{"compound": "Hf2ZrS2Se4", "space_group": "C2/m", "system": "-3% (001) biaxial strain, out-of-plane dimension fixed", "method": "HSE06+D3(BJ)", "min. optical phonon freq. at Γ (imag. as negative) [cm^-1]": 63.79}
{"compound": "Ag2TeBr6", "space_group": "R-3", "system": "at the lattice parameters of Ag2TeCl6", "method": "TM", "calculated bandgap [eV]": 1.8}
{"compound": "Ag5H3F2", "space_group": "C2/m", "method": "GGA-PBEsol", "average DOS within approximately ±0.2 eV of the Fermi level [states/eV per atom]": 0.091, "G_Hill [GPa]": 16.20, "aggregate Young's modulus Y (VRH) [GPa]": 45.93, "Poisson's ratio (Hill)": 0.418, "v_L (polycrystal) [km s⁻¹]": 3.709, "aggregate shear-wave velocity V_S [km s⁻¹]": 1.395}
{"compound": "Cs2K2Mg4SbAs3", "space_group": "I4mm", "method": "GGA-PBEsol", "formation enthalpy [eV per atom]": -0.6}